Within PBEsol on rescaled r2SCAN geometries, a free-standing 1.71 nm thick (110) film of NiSi₂ in Fm3̄m (number of atomic layers N = 9) (remark: not checked against measurements) is found to have an excess energy over the bulk crystal (0 K) of 0.128 eV/atom and an excess energy per nominal surface area (0 K) of 1.35 J/m². The reaction ethanedithiol → HS* + C2H4* + HS* (in which further bonds part too; ethanedithiol = 1,2-ethanedithiol) on clean (111) surface of copper (supercell area of 0.88 nm²) was studied in r2SCAN+rVV10, where its Bader charge of the reacting C atom at the transition state equals -0.03 e and its Bader charge of the reacting S atom at the transition state equals -0.19 e. the SiHCl₂ + OH abstraction channel of the gas-phase O + SiH₂Cl₂ reaction was studied in transition-state theory with Eckart tunneling on PBE0-D3(BJ)//ωB97X-D3(BJ), where its log10 of the rate constant in cm³ molecule⁻¹ s⁻¹ (100 °C, high-pressure limit) equals -9.9, its log10 of the rate constant in cm³ molecule⁻¹ s⁻¹ (200 °C, high-pressure limit) equals -10.2, its log10 of the rate constant in cm³ molecule⁻¹ s⁻¹ (300 °C, high-pressure limit) equals -10.3 and its log10 of the rate constant in cm³ molecule⁻¹ s⁻¹ (400 °C, high-pressure limit) equals -10.4. Within ωB97M-V//ωB97X-D3(BJ), gaseous ZrF4(PMe3) (name: tetrafluoro(trimethylphosphine)zirconium) is found to have a P 3p share of the orbital emptied by vertical ionization of 53 %, a C 2p share of the orbital emptied by vertical ionization of 11 %, a H 1s share of the orbital emptied by vertical ionization of 10 %, a F 2p share of the orbital emptied by vertical ionization of 9 %, a P 3s share of the orbital emptied by vertical ionization of 7 % and a Zr 4d share of the orbital emptied by vertical ionization of 4 %.